Crystal, System, Theory, Remark, Result
perovskite-phase BaTiO3 with Na occupying 1 of the Ba sites and Ta occupying 1 of the Ti sites in 8 formula units, "SQS, no configurational averaging, zero stress, space group: Cm", r²SCAN+rVV10, not checked against measurements, share of O in the valence band edge 0.99; share of Ti in the conduction band edge 0.78; share of Ta in the conduction band edge 0.13; share of O in the conduction band edge 0.08
rutile TiO2 with 1 substitutional Zn_Ti and 1 interstitial Zn in 8 formula units, "most stable configuration found, fully relaxed cell, P1 symmetry", r²SCAN+rVV10, not checked against measurements; functionals give different forms of the rutile cell, share of O in the valence band edge 0.85; share of Zn in the valence band edge 0.11; share of Ti in the conduction band edge 0.93; share of O in the conduction band edge 0.06
(100)-oriented anatase TiO2/SiO2 superlattice, "3 and 1 cation planes in turn, stress-free, space group Pmma", r²SCAN+rVV10, not checked against measurements, share of O in the valence band edge 0.97; share of Ti in the conduction band edge 0.98
perovskite-phase BaZrO3 with Na occupying 1 of the Ba sites and F occupying 1 of the O sites in 8 formula units, "lowest-energy configuration found, zero stress, space group Amm2", r²SCAN+rVV10, not checked against measurements, share of O in the valence band edge 0.99; share of Zr in the conduction band edge 0.89; share of Ba in the conduction band edge 0.06; share of O in the conduction band edge 0.05